| Compound | Case | Functional | Remark | Bader charge of O (ground state) [e] | Bader charge of O (with the core hole, counting its charge) [e] | Adsorbate's gain of Bader electrons with the core hole (which overstates the charge transfer) |
|---|---|---|---|---|---|---|
| α-cristobalite SiO2 (101) with silanol number α_OH = 4.9 nm⁻² (single silanols) | O atom (in C2H7HfO3Zn; bonded to H, Hf and Zn) of the adsorbed product of the step Hf-O-H* + ZnEt2 → Hf-O-ZnEt* + C2H6 (earlier: HfCl4 binds at O-H and loses Cl as HCl, then H2O replaces the grafted group's Cl with OH, releasing HCl (three times)), surface concentration Γ = 0.61 nm⁻² | r²SCAN on r²SCAN+rVV10 geometries | the product may have lower forms | -1.31 | -0.79 | 0.16 |